Computed values

Task: estimate the vdW-DF3-opt1 result for Sc2Sb2Se3Te3 (space group Cm).
Answer: hole eff. mass (directional harmonic avg.) 0.242 m0

Task: estimate the WC result for Na5HCl4 (space group I4/mmm).
Answer: hole eff. mass (directional harmonic avg.) 2.872 m0, Hill-averaged shear modulus G_H 15.02 GPa, isotropic Young's modulus in the Voigt–Reuss–Hill (VRH) scheme 37.30 GPa, c11 43.18 GPa and c12 19.98 GPa

Q: What does HSEsol give for an isolated sheet of titanium tin platinum sulfide (TiSnPtS6) (space group R3) (3-layer)?
A: The hole eff. mass (directional harmonic avg.) is 0.519 m0.

Task: estimate the rev-vdW-DF2 result for Zr4Pt4SnGeSi2 (space group Pm).
Answer: hole eff. mass (directional harmonic avg.) 0.489 m0

Task: estimate the DFT-PBEsol result for gallium scandium indium nitride (Ga2Sc3InN6) (space group P1) (remark: doubtful: it relaxed to a cell whose proportions differ from the given one's by over 8%).
Answer: hole eff. mass (directional harmonic avg.) 3.249 m0 and ΔH_mix relative to GaIn2N3 (Imm2) and GaSc2N3 (Imm2) -1.609 meV per atom

Q: What does mBEEF give for CsCaInBr6 (space group P312) (remark: doubtful)?
A: The hole eff. mass (directional harmonic avg.) is 5.803 m0.

Task: estimate the BEEF-vdW result for Al2Si2SO5 (space group Cm).
Answer: hole eff. mass (directional harmonic avg.) 2.137 m0 and ΔH_mix relative to AlSiO3 (P-31m) and AlSiS3 (P-31m) 70.59 meV per atom

Q: What does rVV10 give for an isolated sheet of SiBiTe3 (space group P-31m) (2-layer)?
A: The hole eff. mass (directional harmonic avg.) is 0.576 m0.

Q: What does DFT-PBEsol give for magnesium gallium hafnium oxide (MgGa2HfO6) (space group R3) (remark: doubtful)?
A: The hole eff. mass (directional harmonic avg.) is 2.287 m0.

Q: What does r2SCAN+rVV10 give for Al2InAs3 (space group Cmc21)?
A: The hole eff. mass (directional harmonic avg.) is 0.267 m0 and the ΔH_mix relative to InAs (P63mc) and AlAs (P63mc) is -2.263 meV per atom.

Q: What does DFT-r2SCAN give for CoS2O6F2 (cobalt(II) fluorosulfate) (space group P-3) (remark: doubtful)?
A: The hole eff. mass (directional harmonic avg.) is 7.201 m0.

Task: estimate the DFT-r2SCAN result for Mg2GeSiO6 (space group Cc).
Answer: hole eff. mass (directional harmonic avg.) 2.362 m0

Task: estimate the r2SCAN+rVV10 result for NaTl2CrCl6 (space group P-3m1) (remark: doubtful).
Answer: hole eff. mass (directional harmonic avg.) 2.688 m0

Task: estimate the DFT-PBEsol result for Zn2MgCdS3Se (space group Pm) (remark: doubtful).
Answer: hole eff. mass (directional harmonic avg.) 0.632 m0

Task: estimate the PBEsol+D3(BJ) result for Sn2Ge2S3Se5 (space group Pm).
Answer: hole eff. mass (directional harmonic avg.) 0.439 m0

Task: estimate the HISS result for Al6P5Sb (space group C2) (remark: doubtful).
Answer: hole eff. mass (directional harmonic avg.) 0.349 m0

Task: estimate the r2SCAN+rVV10 result for an isolated sheet of LaH2I (space group R-3m) (2-layer).
Answer: hole eff. mass (directional harmonic avg.) 1.972 m0

Q: What does vdW-DF3-opt2 give for indium aluminum oxide (In3AlO6) (space group P-6m2) (remark: doubtful)?
A: The hole eff. mass (directional harmonic avg.) is 4.702 m0.

Task: estimate the r2SCAN+rVV10 result for CdSn2O2Br2 (space group C2/m).
Answer: hole eff. mass (directional harmonic avg.) 1.052 m0

Task: estimate the DFT-PBEsol result for ScAg3P2O8 (space group C2/m) (remark: doubtful).
Answer: hole eff. mass (directional harmonic avg.) 3.069 m0

Q: What does DFT-PBEsol give for Li6Ac2As3P (space group Cm)?
A: The hole eff. mass (directional harmonic avg.) is 0.362 m0, the Hill-averaged shear modulus G_H is 39.59 GPa, the isotropic Young's modulus in the Voigt–Reuss–Hill (VRH) scheme is 94.86 GPa, the Γ-point frequency of the computational cell's topmost phonon branch is 416.7 cm-1, the ΔH_mix relative to Li3AcP2 (P-3m1) and Li3AcAs2 (P-3m1) is 1.926 meV per atom and the Hill-averaged Poisson ratio is 0.198.

Task: estimate the SCAN+rVV10 result for Al2SiS (space group I-42d).
Answer: hole eff. mass (directional harmonic avg.) 0.598 m0

Task: estimate the rVV10 result for an isolated sheet of AlCl3 (aluminum chloride) (space group R-3) (1L) (remark: doubtful).
Answer: hole eff. mass (directional harmonic avg.) 1.987 m0

Task: estimate the DFT (LDA) result for an isolated sheet of scandium indium telluride (ScInTe3) (space group Cmc21) (2-layer).
Answer: hole eff. mass (directional harmonic avg.) 0.212 m0

Q: What does DFT-HSE06 give for Ag4Al3GaSe8 (space group P1)?
A: The hole eff. mass (directional harmonic avg.) is 0.474 m0 and the ΔH_mix relative to AgAlSe2 (Pna21) and AgGaSe2 (Pna21) is 0.568 meV per atom.

Task: estimate the WC result for magnesium cadmium selenide (MgCd3Se4) (space group P-43m).
Answer: hole eff. mass (directional harmonic avg.) 0.228 m0

Task: estimate the rVV10 result for an isolated sheet of SnGeS2Se2 (space group P21/m) (2-layer) (remark: doubtful: the gap is so narrow that the bands may be inverted).
Answer: hole eff. mass (directional harmonic avg.) 0.465 m0

Task: estimate the DFT (LDA) result for HfTeSe4 (space group C2/m).
Answer: hole eff. mass (directional harmonic avg.) 0.161 m0

Task: estimate the DFT-PBEsol result for lanthanum yttrium scandium oxide (LaY2ScO6) (space group Cm).
Answer: hole eff. mass (directional harmonic avg.) 1.078 m0

Q: What does DFT (LDA) give for sodium silver fluoride (NaAgF2) (space group C2/m) (remark: doubtful)?
A: The hole eff. mass (directional harmonic avg.) is 1.488 m0.

Q: What does DFT (LDA) give for an isolated sheet of BiSb3SeTe5 (space group Cm) (1L)?
A: The hole eff. mass (directional harmonic avg.) is 0.591 m0.

Q: What does DFT-PBEsol give for La8Te3S9 (space group C2)?
A: The hole eff. mass (directional harmonic avg.) is 1.349 m0 and the ΔH_mix relative to La2Te3 (Fddd) and La2S3 (Fddd) is 4.804 meV per atom.